Calculated properties

rev-vdW-DF2 predicts that the band of the symmetric N-C stretch of CH3 bonded to N (3 modes per cell) at the reacting site after the step N-H* + Hf(NMe2)4 → N-Hf(NMe2)3* + HNMe2 on β-Si3N4(10-10) with 4.5 NH2 and 4.5 NH per nm² (1.3 nm² cell) (remark: the product may have lower forms) has an average length of the stretching bonds of 1.451 angstrom. DFT (PBEsol) gives the band of the O-H stretch of weakly hydrogen-bonded OH bonded to two Al (one mode per cell) at the reacting site after the step O-MoCl4* + H2O → O-MoCl3(OH)* + HCl (earlier: MoCl5 binds at O-H and loses Cl as HCl) on hydroxylated α-Al2O3(0001) slab bearing 15.3 bridging OH per square nanometer of surface (in-plane cell area of 1.4 nm²) (remark: the product may have lower forms) an average length of the stretching bonds of 0.972 angstrom. r²SCAN+rVV10 gives the band of the O-H stretch of hydrogen-bonded OH bonded to Si (one mode per cell) at the reacting site before the step O-MoCl4* + H2O → O-MoCl3(OH)* + HCl (earlier: MoCl5 binds at O-H and loses Cl as HCl) on alpha-cristobalite SiO2 (101) surface carrying 4.9 × 10¹⁴ single silanols/cm² (in-plane cell area of 1.6 nm²) an average length of the stretching bonds of 0.969 angstrom, a longitudinal Cartesian force constant between the bonded atoms of 45.4 eV/Å² and a H-bond length d(H···Cl) of 2.28 angstrom. r²SCAN+rVV10 predicts that the band of the antisymmetric C-H stretch of CH3 bonded to Si (2 modes per cell) at the reacting site after the step SiH3CH3(g) → SiH3* + CH3* (at the two atoms of one dimer (bare Si and bare Si)) on otherwise H-covered Si(001)-2×1 (2.4 nm² cell) (remark: the product may have lower forms) has an average length of the stretching bonds of 1.092 angstrom and a longitudinal Cartesian force constant between the bonded atoms of 30.5 eV/Å².